Simulation summary

compound; space group; system; functional; remark; result
GaF3(01-12) (5-fold-coordinated site); -; reaction Ga* + 3 F* + H(Me2amd)(g) → Ga vacancy + GaF2(Me2amd)(g) + HF(g) (Me2amd = N,N'-dimethylacetamidinate) at a top Ga atom (originally bonded to 5 F), 2.01 nm^2 surface supercell; r2SCAN+rVV10; this method missed its lab check on which materials etch; overall reaction energy per removed atom 4.02 eV
CH3CCH* → CH3CC* + H* on Al-precovered Al/Ni-terminated NiAl(110) (12.8 Al/nm²); -; cell cross-section 0.94 nm^2; optB88-vdW//rev-vdW-DF2; not checked against measurements; reaction energy with each species adsorbed separately 0.67 eV
gas-phase dissociation FeCp(CO)⁺ → FeCp⁺ + CO; -; -; ωB97M-V//ωB97X-D3(BJ); "not checked against measurements; a ground state's spin is unsure"; energy of dissociation at 0 K 1.23 eV
amorphous TiO2 film surface with an areal OH density of 4.1/nm²; -; "reaction O-H* + HfCl4 → O-HfCl3* + HCl at a full inhibitor layer of 3-hexyne (bound by hexyne + H* → C6H11*; 2.7 per nm²), less one molecule per cell,, at a gas pressure of 10 Pa, in a 1.46 nm² simulation cell"; transition-state theory on optB88-vdW//r2SCAN+rVV10; "not checked against measurements; an unconfirmed saddle; one patch of a glass that a learned potential made; with estimated vibrations"; "activation energy of the reaction from the adsorbed state, from the local Arrhenius slope at 250 °C 0.84 eV; lg(k/s⁻¹) for the reaction starting from the adsorbed state, 250 °C 5.0; log10 of the probability of reaction per gas-surface collision at 250 °C 0.0"
wurtzite AlN; -; C(N), charge +2, spin 1/2, about Cs symmetry, nucleus: N with 1 C at 1.59 Å and 3 Al at 1.81 to 2.01 Å, 1.59 Å from the atom with the most spin; DFT-HSE06; "this charge is never the stable one; the ground state is unsure"; "¹⁴N principal hyperfine coupling constant (smallest in magnitude) -3.19 MHz; ¹⁴N HFC principal value A_ii (second largest in magnitude) -3.97 MHz; principal ¹⁴N hyperfine coupling constant of largest magnitude 12.9 MHz; core contribution to A_iso(¹⁴N) -4.68 MHz"
hydroxylated wurtzite ZnO(0001), with 5.6 bridging OH per nm²; -; "surface Zn atom (bonded to 4 O; 1.2 Å below the adsorbate-free surface's top heavy atom; one of 3 alike) beside the adsorbed product of the step O-H* + GaMe3 → O-GaMe2* + CH4, coverage 0.92 per nm²"; r2SCAN on r2SCAN+rVV10 geometries; "the slab has an unscreened polarization field; the product may have lower forms"; "initial-state Bader charge of Zn (no core hole) 1.29 e; Bader charge of Zn with the core hole (hole charge included) 1.86 e; range (max − min) of Zn 2p3/2 shifts over like atoms in the initial-state approximation 0.34 eV"
tricarbonyl(2,3-dimethylbutadiene)ruthenium adsorbed on bare θ-TaN(0001), ending in Ta; -; not dissociated, surface concentration 1.12E14 cm-2; r2SCAN+rVV10; the surface is metastable, as it has a lower form; "shortest C-Ta bond length between adsorbate and surface 2.14 angstrom; shortest O-Ta bond length between adsorbate and surface 2.14 angstrom; largest C-O bond length change upon adsorption 0.312 angstrom; largest Ru-C bond length change upon adsorption 0.178 angstrom"
bare Ru(0001); -; "reaction Hf(NEtMe)4 → Hf(NEtMe)3* + NEtMe* (Hf(NEtMe)4 = tetrakis(ethylmethylamido)hafnium) at a full inhibitor layer of butylphosphonic acid (bound by BuPO3H2 → PC4H10O3* + ½ H2; 5.7 per nm²), less one molecule per cell,, 1.57 nm² cell, gas at 10 Pa"; transition-state theory on rev-vdW-DF2//r2SCAN+rVV10; "not checked against measurements; a surface atom is drawn up, over an unknown barrier; from a constrained structure, not a true saddle; the final products' energy is unknown; the reference layer relaxed to a lower form; with estimated vibrations"; "log10 of the net turnover frequency in s⁻¹ at 150 °C, neglecting competing reactions -81.0; log10 of the net turnover frequency in s⁻¹ at 250 °C, neglecting competing reactions -66.9; log10 of the net turnover frequency in s⁻¹ at 350 °C, neglecting competing reactions -57.2"
vacancy-compensated Ca-doped Pca2₁ Hf0.5Zr0.5O2, Ca on 3.12% of cation sites and vacancies on 1.56% of O sites; -; film orientation (001), +2% biaxial strain, single quasi-random Zr16Hf15CaO63 supercell, lowest unconstrained path located for switching 32 formula units; DFT-PBEsol; "not checked against measurements; the path passes a structure below both polar states; its saddle is one of uniform reversal"; polarisation switching barrier 14.0 meV per formula unit
β-Si3N4; -; Ti(Si)-H(i) associate, charge -2, spin 1/2, about Cs symmetry, nucleus: Si with 4 N at 1.67 to 1.82 Å and 1 H at 1.75 Å, 2.84 Å from the atom with the most spin, mean of 2 alike; DFT-HSE06; the isotropic part lacks core polarization; "smallest-magnitude principal value of the ²⁹Si hyperfine tensor -9.75 MHz; ²⁹Si A-tensor principal component of second-largest magnitude -10.8 MHz; largest-magnitude principal component of A(²⁹Si) -12.9 MHz"
TaSi2; No. 180; Ta(Si); RPBE + dilute-defect thermodynamics with r2SCAN vibrations; not checked against measurements; "log10 c_eq (per lattice site) at 400 °C, stoichiometric composition -21.5; base-10 logarithm of the equilibrium number of defects per lattice site at 400 °C in off-stoichiometric material with 0.2 at.% excess silicon -37.3; base-10 logarithm of the equilibrium number of defects per lattice site at 400 °C in off-stoichiometric material with 0.2 at.% excess tantalum -2.7"
orthorhombic Ta3N5; -; H(i); DFT-HSE06; a lower state may be missing; "highest thermodynamically stable charge state 1 e; minimum stable charge state 0.00 e"